{"compound": "Zr₃CoAl₃Sn₂", "space_group": "P6̄2m", "method": "r²SCAN", "formation energy [eV per atom]": -0.5}
{"compound": "RbAg₂TeBr₈", "space_group": "P1̄", "method": "r2SCAN+rVV10", "formation energy [eV per atom]": -0.6}